First-principles data

According to r²SCAN+rVV10, (Y, Sb) co-doped anatase TiO2 (1 Y_Ti + 1 Sb_Ti in 8 f.u.) (lowest arrangement found, stress-free, space group P1) (remark: not checked against measurements) has a largest deviation of O from its ideal lattice site of 0.59 Å. At the r²SCAN+rVV10 level, an anatase TiO2 supercell of 8 formula units with 1 In and 1 V substituting for Ti (lowest arrangement found, stress-free, space group Cmm2) (remark: not checked against measurements) shows a largest deviation of O from its ideal lattice site of 0.48 Å. At the r²SCAN+rVV10 level, SrTiO3 (perovskite, 8 f.u. cell, 2 Zr in place of Ti) (one quasi-random cell, stress-free, space group Cc) (remark: not checked against measurements) shows a largest deviation of O from its ideal lattice site of 0.48 Å. At the r²SCAN+rVV10 level, SrTiO3 (perovskite, 4 f.u. cell, 3 Ba in place of Sr) (lowest arrangement found, (001) film at -3% biaxial strain, space group P4mm) (remark: not checked against measurements; for one orientation of the dopants) shows a largest deviation of O from its ideal lattice site of 0.06 Å. At the r²SCAN+rVV10 level, SrTiO3 (perovskite, 4 f.u. cell, 1 Ba in place of Sr) ((110) film clamped to the lattice of SrRuO3, space group Pm) (remark: not checked against measurements; functionals give different space groups; for one orientation of the dopants) shows a largest deviation of O from its ideal lattice site of 0.04 Å. At the r²SCAN+rVV10 level, (Be, Ta) co-doped anatase TiO2 (1 Be_Ti + 2 Ta_Ti in 8 f.u.) (lowest arrangement found, stress-free, space group P1) (remark: not checked against measurements) shows a largest deviation of O from its ideal lattice site of 0.30 Å. According to r²SCAN+rVV10, rutile TiO2 with 1 Sc for Ti and 1 Ta for Ti in 16 formula units (lowest arrangement found, stress-free, space group Fmm2) (remark: not checked against measurements; its symmetry isn't settled) has a largest deviation of O from its ideal lattice site of 0.12 Å. According to r²SCAN+rVV10, BaTiO3 (perovskite, 8 f.u. cell, 4 Zr in place of Ti) (one quasi-random cell, stress-free, space group Cc) (remark: not checked against measurements) has a largest deviation of O from its ideal lattice site of 0.10 Å. According to r²SCAN+rVV10, perovskite SrTiO3 with 1 Mg for Ti and 1 O vacancy in 8 formula units (lowest arrangement found, stress-free, space group P1) (remark: not checked against measurements; its symmetry isn't settled) has a largest deviation of O from its ideal lattice site of 0.23 Å. According to r²SCAN+rVV10, SrTiO3 (perovskite, 4 f.u. cell, 1 Ba in place of Sr) ((001) film clamped to the lattice of LaNiO3, space group Cmm2) (remark: not checked against measurements; for one orientation of the dopants) has a largest deviation of O from its ideal lattice site of 0.17 Å. According to r²SCAN+rVV10, perovskite SrTiO3 with 4 Ca for Sr in 8 formula units (one quasi-random cell, (001) film at -1% biaxial strain, space group Pm) (remark: not checked against measurements; for one orientation of the dopants) has a largest deviation of O from its ideal lattice site of 0.39 Å. At the r²SCAN+rVV10 level, BaZrO3 (perovskite, 8 f.u. cell, 1 Ca in place of Ba) (stress-free, space group Pm) (remark: not checked against measurements) shows a largest deviation of O from its ideal lattice site of 0.35 Å.